First-principles data

trigonal bismuth trifluoride (0001), 7.2 Å thick
functional: PBEsol+D3
remark: doubtful: it includes the strain energy of another functional's geometry
surface energy: 0.50 J/m²